{"formula": "individual Cu adatom on the (110) face of copper", "xc": "transition-state theory on r²SCAN+rVV10", "remark": "this method missed its lab check on barriers", "hopping rate per path in the second easiest direction at 25 °C [s⁻¹]": 6.4e-11, "hopping rate per path in the second easiest direction at 100 °C [s⁻¹]": 2.4e-06, "hopping rate per path in the second easiest direction at 250 °C [s⁻¹]": 0.39, "hopping rate per path in the second easiest direction at 400 °C [s⁻¹]": 300}
{"formula": "one silver atom adsorbed on the bare (001) face of β-phase Mo2N", "xc": "transition-state theory on RPBE with rev-vdW-DF2's prefactor", "remark": "the same calculation in r2SCAN+rVV10 missed its lab check on barriers", "hopping rate per path in the second easiest direction at 25 °C [s⁻¹]": 38, "hopping rate per path in the second easiest direction at 100 °C [s⁻¹]": 6800, "hopping rate per path in the second easiest direction at 250 °C [s⁻¹]": 2.6e+06, "hopping rate per path in the second easiest direction at 400 °C [s⁻¹]": 6.8e+07}
{"formula": "a single Si adatom on bare GaN(10-10)", "xc": "transition-state theory on HSE06//r²SCAN+rVV10 with r²SCAN+rVV10's prefactor", "remark": "the same calculation in r2SCAN+rVV10 missed its lab check on barriers; the adatom is metastable, as it's lower once it enters or rearranges the surface", "hopping rate per path in the second easiest direction at 25 °C [s⁻¹]": 1e-25, "hopping rate per path in the second easiest direction at 100 °C [s⁻¹]": 3.5e-18, "hopping rate per path in the second easiest direction at 250 °C [s⁻¹]": 1.4e-09, "hopping rate per path in the second easiest direction at 400 °C [s⁻¹]": 7.9e-05}
{"formula": "isolated Au adatom on Cl-terminated Si(100)-(2×1) (one Cl per dimer atom)", "xc": "transition-state theory on r²SCAN+rVV10", "remark": "this method missed its lab check on barriers; it lies within the top layers, so is no ordinary adatom; may depend on the cell and k-mesh", "hopping rate per path in the second easiest direction at 25 °C [s⁻¹]": 0.00081, "hopping rate per path in the second easiest direction at 100 °C [s⁻¹]": 0.72, "hopping rate per path in the second easiest direction at 250 °C [s⁻¹]": 1600, "hopping rate per path in the second easiest direction at 400 °C [s⁻¹]": 120000}
{"formula": "isolated Rh adatom on Mo(110) with a 0.5 ML (2×1) overlayer of O occupying threefold hollow sites", "xc": "transition-state theory on rev-vdW-DF2 with r²SCAN+rVV10's prefactor", "remark": "the same calculation in r2SCAN+rVV10 missed its lab check on barriers; the adatom is metastable, as it's lower once it enters or rearranges the surface; the prefactor is assumed, and may be tenfold off", "hopping rate per path in the second easiest direction at 25 °C [s⁻¹]": 1.2e-11, "hopping rate per path in the second easiest direction at 100 °C [s⁻¹]": 6.1e-07, "hopping rate per path in the second easiest direction at 250 °C [s⁻¹]": 0.14, "hopping rate per path in the second easiest direction at 400 °C [s⁻¹]": 130}